Computed values

compound; system; theory; remark; result
a-SiO2 surface, OH coverage 4.1 nm⁻²; reaction O-H* + SiMe3(OEt) → O-SiMe3* + EtOH (first ligand exchange), A = 1.45 nm² per surface cell; r2SCAN+rVV10; one patch of a glass that a learned potential made; d(Si-O) of the new bond, product 1.68 Å
Si(111), with one CH3 on each top Si atom; etch step (*Si)3Si(CH3) + H2O(g) + H2O(g) → (*Si)2Si(CH3)(OH) + *SiH + H2O(g) (H2O breaking the Si-Si back bond, with a second H2O as the proton's relay), 1.15 nm² cell; r2SCAN+rVV10; -; "d(Si–O) of the new bond in the product 1.67 Å; d(Si–H) of the new bond in the product 1.50 Å"